First-principles data

With TASK on r2SCAN geometries, we obtain for α-Ga2O3 (R-3c) with W on 1.56% of the Ga sites (6.5×10²⁰ cm⁻³) (periodic array of neutral dopants, at the undoped r2SCAN lattice, no spin-orbit coupling) (remark: not checked against measurements) a W-projected weight of the conduction-band edge of 0.3 % and a CBM exchange splitting ΔE_ex (minority − majority) of 0.027 eV.